Computed values

Rh(001) on tetragonal zirconia-type HfO2(101) | r2SCAN+rVV10 with HSE06 band edges | φBn 2.88 eV
orthorhombic Bi2TeO6(010) covered by orthorhombic ScGe2(010) | r2SCAN+rVV10 with HSE06 band edges (remark: this method failed a lab check: a barrier's change between two metals on one substrate) | φBn 0.682 eV | φBp 2.28 eV
tetragonal Zr3GeO8(001) covered by cubic RuAl(110) | r2SCAN+rVV10 with HSE06 band edges (remark: this method failed a lab check: a barrier's change between two metals on one substrate) | φBn 1.90 eV | φBp 3.82 eV
orthorhombic Sc2Te3(001) covered by α-Ta(110) | r2SCAN+rVV10 with HSE06 band edges (remark: this method failed a lab check: a barrier's change between two metals on one substrate) | φBn 0.106 eV | φBp 0.223 eV
hexagonal AlN(10-10) covered by body-centered cubic Nb(110) | r2SCAN+rVV10 with HSE06 band edges (remark: this method failed a lab check: a barrier's change between two metals on one substrate) | φBn 2.54 eV | φBp 3.11 eV
rhombohedral KNdTe2(10-11) covered by cubic LaH2(111), fit 4 | r2SCAN+rVV10 with HSE06 band edges (remark: this method failed a lab check: a barrier's change between two metals on one substrate; 4f levels left out) | φBn 0.0485 eV | φBp 1.54 eV
B1 MgO(100) covered by TaN(11-20) (P-62m) | r2SCAN+rVV10 with HSE06 band edges (remark: this method failed a lab check: a barrier's change between two metals on one substrate) | φBn 4.56 eV | φBp 2.13 eV
1L-WSe2 contacted by W(100) | r2SCAN+rVV10 with HSE06 band edges (remark: this method failed a lab check: a barrier's change between two contacts, against spectra) | φBn 0.691 eV | φBp 1.06 eV
rhombohedral KNdS2(10-14) covered by orthorhombic NiGe(001) | r2SCAN+rVV10 with HSE06 band edges (remark: this method failed a lab check: a barrier's change between two metals on one substrate; 4f levels left out) | φBn 0.724 eV | φBp 2.35 eV
In(101) on YPO4(100) | r2SCAN+rVV10 with HSE06 band edges | φBn 3.04 eV
orthorhombic RbO(011) covered by ζ-Fe2N-type W2C(111) | r2SCAN+rVV10 with HSE06 band edges (remark: this method failed a lab check: a barrier's change between two metals on one substrate) | φBn 2.61 eV | φBp 0.893 eV
orthorhombic LaInO3(100) covered by tetragonal TiAl(001) | r2SCAN+rVV10 with HSE06 band edges (remark: this method failed a lab check: a barrier's change between two metals on one substrate) | φBn 0.206 eV | φBp 4.14 eV